Calculated properties

Cu2NiIrSc4 [R-3m, rhombohedral], neutral Sc antisite on the Cu site (Sc(Cu)), 32-atom cell, chemical potentials of the pure elements by DFT-PBEsol => defect formation energy 1.54 eV
AlNb3C2N2 [P3m1, trigonal], neutral N antisite on the C site (N(C)) (site 1 of 2), 32-atom cell, chemical potentials of the pure elements by rev-vdW-DF2 (remark: doubtful: it includes the strain energy of another functional's geometry) => defect formation energy -2.05 eV